{"compound": "bare, unpassivated (0001) surface of the α polymorph of Al₂O₃", "system": "C atom (bonded to 3 H and N; one of 4 alike) of intact adsorbed W(NtBu)2(NMe2)2, surface concentration Γ = 0.73 nm⁻²", "method": "HSE06 ΔSCF on r2SCAN+rVV10 geometries", "remark": "its lab check passed, but had no case like this", "carbon 1s ionisation energy referred to the adsorbate-free surface's vacuum level after calibration against a single measured line [eV]": 290.88}
{"compound": "Ir(111), with a quarter layer of O in fcc hollows (2×2)", "system": "C atom (bonded to N and 2 C; C-N 1.35 Å, C-C 1.39 to 1.41 Å) of intact adsorbed benzotriazole, coverage 0.98 per nm²", "method": "PBEsol ΔSCF on r2SCAN+rVV10 geometries", "remark": "its lab check passed, but had no case like this", "BE(C 1s) relative to the Fermi edge with single-line experimental calibration [eV]": 285.84}